{"compound": "reaction Ir(Me-amd)(CO)2* → Ir(CO)2* + Me-amd* on Ir(111) precovered with 7.4 Si per nm²", "system": "1.61 nm² cell, Me-amd: N,N'-dimethylacetamidinate", "method": "harmonic transition-state theory on rev-vdW-DF2", "remark": "this method missed its lab check on clean surfaces' barriers; the surface itself rearranges; the barrier may be far too high, as the path may not begin at the reactant's lowest pose; the path may rise further; only an estimate, as no saddle converged; may be too fast, as any rise to the separated fragments isn't counted", "log10 of the rate constant of the forward reaction in s⁻¹ at 200 °C": -1.0, "log10 of the rate constant of the forward reaction in s⁻¹ at 300 °C": 1.6, "log10 of the rate constant of the forward reaction in s⁻¹ at 400 °C": 3.4}
{"compound": "reaction Rh(Me-amd)(CO)2* → Rh(Me-amd)(CO)* + CO* on Rh(111) precovered with 10.2 O per nm²", "system": "1.57 nm² cell, Me-amd: N,N'-dimethylacetamidinate", "method": "harmonic transition-state theory on optB88-vdW//rev-vdW-DF2", "remark": "the same calculation in rev-vdW-DF2 missed its lab check on clean surfaces' barriers; may be too fast, as any rise to the separated fragments isn't counted", "log10 of the rate constant of the forward reaction in s⁻¹ at 200 °C": 10.6, "log10 of the rate constant of the forward reaction in s⁻¹ at 300 °C": 11.2, "log10 of the rate constant of the forward reaction in s⁻¹ at 400 °C": 11.6, "log₁₀ of the reaction probability per gas-surface collision at 300 °C, without blocking by the layer": 0.0}